Calculated properties

Q: What does WC give for cubic MgNi2Al (Fm-3m, cubic)?
A: The V/N is 12.5 Å³ per atom.

Q: What does PET-OMat-S (machine-learned potential) give for monoclinic Ta2WNbC2 (Pm, monoclinic)?
A: The enthalpy of formation is -0.48 eV/atom.

Task: estimate the HSE12s result for rhombohedral Ta2MoN3 (R32, rhombohedral).
Answer: density of states within about 0.2 eV of the Fermi energy 0.319 states/eV per atom

Q: What does optB88-vdW give for hexagonal AgCu (P63/mmc, hexagonal)?
A: The lowest q = 0 optical phonon frequency ν_opt (minus sign if imaginary) is 91.93 cm^-1.

Q: What does r²SCAN+rVV10 give for trigonal Zr3Se5Te (P3m1, trigonal)?
A: The V/N is 26.5 Å³ per atom.

Task: estimate the DFT (r2SCAN) result for orthorhombic Nb3Ru6Mn2Fe (Immm, orthorhombic) (remark: doubtful: the average over energy may be far from the value at the Fermi level itself, and can even change the other way).
Answer: density of states within about 0.4 eV of the Fermi energy 0.560 states/eV per atom

Q: What does SevenNet-0 (machine-learned potential) give for monoclinic Ge7Si (Cm, monoclinic)?
A: The enthalpy of formation is -0.01 eV/atom.

Task: estimate the rVV10 result for trigonal Sn3S3Se2Te (P3m1, trigonal).
Answer: bulk modulus K 33 GPa